Simulation summary

Calculations on matlockite-type SrBrF (P4/nmm) with DFT (r2SCAN) yield a calculated electronic band gap of 5.85 eV.
Calculations on Se5SnSr4 (I4, No. 79) (calculated at 300 K) with r2SCAN+rVV10 yield a phonon frequency at 50% of cumulative κ_lat (grain size 100 nm) of 74 cm⁻¹ and a phonon frequency at 90% of cumulative κ_lat (grain size 100 nm) of 136 cm⁻¹.